DFT results

With r²SCAN-D4//ωB97X-D3(BJ), we obtain for the gas-phase dissociation SnH2(NMe2)2 → SnH2(NMe2) + NMe2 (remark: not checked against measurements) a dissociation energy at 0 K of 2.09 eV.
With PBE0-D3(BJ)//ωB97X-D3(BJ), we obtain for the NH + Br channel of gas-phase NHBr dissociation (remark: not checked against measurements) a dissociation energy at 0 K of 2.24 eV.
Calculations on the CHBrI + I channel of gas-phase CHBrI2 dissociation with ωB97M-V//ωB97X-D3(BJ) (remark: not checked against measurements) yield a dissociation energy at 0 K of 1.86 eV.
Calculations on the gas-phase dissociation ZnCl(acac) → Zn(acac) + Cl (acac: acetylacetonato) with ωB97M-V//ωB97X-D3(BJ) (remark: not checked against measurements) yield a dissociation energy at 0 K of 4.62 eV.
Calculations on the HfH2 + H channel of gas-phase HfH3 dissociation with B2GP-PLYP-D3(BJ)//ωB97X-D3(BJ) (remark: not checked against measurements) yield a dissociation energy at 0 K of 3.16 eV.
Calculations on the unimolecular gas-phase decomposition of SeO2(OH) to SeO2 + OH with CCSD(T)//ωB97X-D3(BJ) (remark: not checked against measurements) yield a dissociation energy at 0 K of 0.93 eV.
With CCSD(T)//ωB97X-D3(BJ), we obtain for the unimolecular gas-phase decomposition of Fe(CO)4 to Fe(CO)3 + CO (remark: not checked against measurements; a ground state's spin is unsure; spin-contaminated) a dissociation energy at 0 K of 1.60 eV.
Calculations on the HfF + O channel of gas-phase HfOF dissociation with CCSD(T)//ωB97X-D3(BJ) (remark: not checked against measurements) yield a dissociation energy at 0 K of 7.21 eV.
Calculations on the gas-phase dissociation NC4H8 → C4H7N (SMILES C1=NCCC1) + H (parent molecule: the neutral radical of the pyrrolidino ligand) with CCSD(T)//ωB97X-D3(BJ) (remark: not checked against measurements) yield a dissociation energy at 0 K of 1.22 eV.
Calculations on the CHCl + O channel of gas-phase HCOCl dissociation with ωB97M-V//ωB97X-D3(BJ) (remark: not checked against measurements; a ground state's spin is unsure) yield a dissociation energy at 0 K of 7.73 eV.
With PBE0-D3(BJ)//ωB97X-D3(BJ), we obtain for the gas-phase dissociation BH2Ph → BHPh + H (remark: not checked against measurements) a dissociation energy at 0 K of 4.33 eV.
Calculations on the gas-phase dissociation WF5(NH2) → WF5 + NH2 with r²SCAN-D4//ωB97X-D3(BJ) (remark: not checked against measurements) yield a dissociation energy at 0 K of 3.54 eV.
Calculations on the GeI2 + H channel of gas-phase GeHI2 dissociation with ωB97M-V//ωB97X-D3(BJ) (remark: not checked against measurements) yield a dissociation energy at 0 K of 1.47 eV.
Calculations on the gas-phase dissociation Rh(hfac)(C2H4)2 → Rh(hfac)(C2H4) + C2H4 (hfac: hexafluoroacetylacetonato) with PBE0-D3(BJ)//ωB97X-D3(BJ) (remark: not checked against measurements) yield a dissociation energy at 0 K of 1.81 eV.
With PBE0-D3(BJ)//ωB97X-D3(BJ), we obtain for the unimolecular gas-phase decomposition of InCl(OH2) to InCl + H2O (remark: not checked against measurements) a dissociation energy at 0 K of 0.36 eV.
With PBE0-D3(BJ)//ωB97X-D3(BJ), we obtain for the CF3CFI + F channel of gas-phase C2F5I dissociation (parent molecule: pentafluoroiodoethane) (remark: not checked against measurements) a dissociation energy at 0 K of 4.70 eV.